Computed values

When the reaction O-H* + Si(nPr)Cl3 → O-Si(nPr)Cl2* + HCl (Si(nPr)Cl3 = trichloro(propyl)silane) on amorphous HfO₂ with 6.7 OH per 100 Å² of surface (1.19 nm² slab cell, gas phase at 10 Pa) is calculated with transition-state theory on HSE06-D3(BJ)//r²SCAN+rVV10 (remark: r2SCAN+rVV10 missed its lab check on sticking probabilities; a higher saddle may lie on the way; includes a rearrangement of the surface; one patch of a glass that a learned potential made; other bonds change too; the saddle may be that of another motion), the log10 of the site-normalised net rate (s⁻¹) at 150 °C, parallel reactions not considered is 4.3, the log10 of the site-normalised net rate (s⁻¹) at 250 °C, parallel reactions not considered is 4.0, the log10 of the site-normalised net rate (s⁻¹) at 350 °C, parallel reactions not considered is 3.4 and the log10 of the site-normalised net rate (s⁻¹) at 450 °C, parallel reactions not considered is 2.7.